Simulation summary

amorphous Al2O3 surface with an OH density of 7.2 nm⁻², dicarbonyl(cyclopentadienyl)cobalt adsorbed, 1.11 nm² surface unit cell by transition-state theory on rev-vdW-DF2//r2SCAN+rVV10 (remark: not checked against measurements; includes a surface proton's move; one patch of a glass that a learned potential made; the slab has a lower form) -> Arrhenius activation energy of molecular desorption at 250 °C 0.65 eV, log10[k_des,mol (s⁻¹)] at 150 °C 10.3, log10[k_des,mol (s⁻¹)] at 250 °C 11.8, log10[k_des,mol (s⁻¹)] at 350 °C 12.8
bare tetragonal W2N(001), of the β-Mo2N type, surface W atom (bonded to 2 N; 0.4 Å below the surface's top heavy atom; one of 8 alike) by r2SCAN on r2SCAN+rVV10 geometries (remark: the surface is metastable, as it has a lower form) -> W Bader charge (ground state) 0.65 e, final-state partial charge on W from Bader analysis, including the charge of the core hole 0.16 e